DFT results

Compound; Case; Theory; Remark; Change in adsorption energy from the clean surface (positive if weaker) [eV]
SiH2CH3 on NiSi(111) (Ni/Si termination) precovered by N,N′-diisopropylacetamidinate at 1.3 per nm²; 1.54 nm² cell, iPr-amd: N,N'-diisopropylacetamidinate; rev-vdW-DF2; "this method missed its lab check on clean surfaces; the clean surface's cell may differ in width"; 0.16
RhCl3 adsorbed on Rh(111) precovered with 9.9 O per nm²; 1.01 nm² cell; RPBE//rev-vdW-DF2; "the same calculation in rev-vdW-DF2 missed its lab check on clean surfaces; the layer rearranges into a higher form than its reference, and a lower one may exist; an adsorbed state may be short-lived; it may split as it lands; the search may have missed a lower arrangement of the layer"; 2.56
NO on Ir(111) with 2.5 Me-amd nm⁻² preadsorbed; 1.61 nm² cell, Me-amd: N,N'-dimethylacetamidinate; rev-vdW-DF2; "this method missed its lab check on clean surfaces; the clean surface's cell may differ in width"; -0.26
SiHI2/Si-terminated Mo3Si(110) with an Cl precoverage of 8.9 nm⁻²; 1.35 nm² cell; optB88-vdW//rev-vdW-DF2; "the same calculation in rev-vdW-DF2 missed its lab check on clean surfaces; the surface itself rearranges; an adsorbed state may be short-lived"; 2.46
H2O adsorbed on Ru(0001) precovered with 1.3 hfac per nm²; 1.59 nm² cell, hfac: hexafluoroacetylacetonate; RPBE//rev-vdW-DF2; "the same calculation in rev-vdW-DF2 missed its lab check on clean surfaces; the clean surface's cell may differ in width"; -0.39
AlI3 on NiAl(110) (Al/Ni termination) precovered by N,N′-diisopropylacetamidinate at 1.2 per nm²; 1.64 nm² cell, iPr-amd: N,N'-diisopropylacetamidinate; rev-vdW-DF2; "this method missed its lab check on clean surfaces; a bond is so stretched that an adsorbate may be little more than its pieces; an adsorbed state may be short-lived; it may split as it lands; the clean surface's cell may differ in width"; 0.19
SiH3N(CH3)2* on CH2CHCH2-precovered Ni-terminated δ-Ni2Si(100) (cell axes ordered b < a < c, 2.9 CH2CHCH2 per nm²); 1.05 nm² cell; rev-vdW-DF2; "this method missed its lab check on clean surfaces; the layer rearranges into a higher form than its reference, and a lower one may exist; it may split as it lands; an adsorbed state may be short-lived"; 0.91
TiBr4 adsorbed on Al-terminated γ-TiAl(110) precovered with 8.8 CH3 per nm²; 1.37 nm² cell; RPBE//rev-vdW-DF2; "the same calculation in rev-vdW-DF2 missed its lab check on clean surfaces; the surface itself rearranges; the layer rearranges into a lower form than its reference; the search may have missed a lower arrangement of the layer; may include a further rebuilding of the surface; the layer is metastable; it binds differently on the clean surface"; 1.51
H-precovered Mo(321) (10.8 H per nm²) with adsorbed Mo(CO)6; 1.67 nm² cell; RPBE//rev-vdW-DF2; "the same calculation in rev-vdW-DF2 missed its lab check on clean surfaces; it may split as it lands; an adsorbed state may be short-lived"; 1.94
Co(EtCp)2 adsorbed on Si-terminated CoSi2(111) precovered with 8.1 H per nm²; 1.49 nm² cell; optB88-vdW//rev-vdW-DF2; "the same calculation in rev-vdW-DF2 missed its lab check on clean surfaces; includes a transfer of charge that depends on the cell, and is probably overstated; the layer has a lower arrangement that the search missed; it binds differently on the clean surface"; 0.34
Si2H6 on Si-terminated TaSi2(10-12) with 11.8 preadsorbed Si atoms per nm²; 1.53 nm² cell; optB88-vdW//rev-vdW-DF2; "the same calculation in rev-vdW-DF2 missed its lab check on clean surfaces; an adsorbate has partly split; it may split as it lands; it binds differently on the clean surface"; 0.61
SiH3CH3 adsorbed on Co/Si-terminated CoSi(100) precovered with 13.7 Si per nm²; 1.17 nm² cell; r2SCAN+rVV10//rev-vdW-DF2; "the same calculation in rev-vdW-DF2 missed its lab check on clean surfaces; it may split as it lands; the slab's lower magnetic state isn't used; it binds differently on the clean surface"; 1.15
Ru(acac)2 adsorbed on Al-terminated RuAl(100) precovered with 7.4 Al per nm²; 1.61 nm² cell, acac: acetylacetonate; rev-vdW-DF2; "this method missed its lab check on clean surfaces; it binds differently on the clean surface"; -0.01
MoH2Cp2 adsorbed on Si-terminated tetragonal MoSi2(112) precovered with 6.1 Cl per nm²; 1.65 nm² cell; optB88-vdW//rev-vdW-DF2; "the same calculation in rev-vdW-DF2 missed its lab check on clean surfaces; the surface itself rearranges; includes a transfer of charge that depends on the cell, and is probably overstated; an adsorbed state may be short-lived; the search may have missed a lower arrangement of the layer; may include a further rebuilding of the surface; it binds differently on the clean surface"; 0.31
Si3H8 adsorbed on Si-terminated MnP-type RhSi(011) (axes b < a < c) precovered with 4.4 PF3 per nm²; 1.58 nm² cell; rev-vdW-DF2; "this method missed its lab check on clean surfaces; it may split as it lands; an adsorbed state may be short-lived; it binds differently on the clean surface"; 0.72
Si2H6 adsorbed on Si-terminated IrSi(011) (axes b < a < c) precovered with 4.4 PF3 per nm²; 1.57 nm² cell; rev-vdW-DF2; "this method missed its lab check on clean surfaces; an adsorbed state may be short-lived; it may split as it lands; it binds differently on the clean surface"; 0.12
Ti(N(CH3)2)2Cl2 adsorbed on Si-terminated C54-TiSi2(111) precovered with 7.3 CH3 per nm²; 1.36 nm² cell; RPBE//rev-vdW-DF2; "the same calculation in rev-vdW-DF2 missed its lab check on clean surfaces; the surface itself rearranges; the layer rearranges into a lower form than its reference; an adsorbed state may be short-lived; the layer has a lower arrangement that the search missed; may include a further rebuilding of the surface; it binds differently on the clean surface"; 0.16
SiH2I2 adsorbed on Si-terminated NbSi2(10-12) precovered with 13.7 Si per nm²; 1.53 nm² cell; r2SCAN+rVV10//rev-vdW-DF2; "the same calculation in rev-vdW-DF2 missed its lab check on clean surfaces; an adsorbate has partly split; an adsorbed state may be short-lived; it may split as it lands; the layer has a lower arrangement that the search missed; it binds differently on the clean surface"; 0.97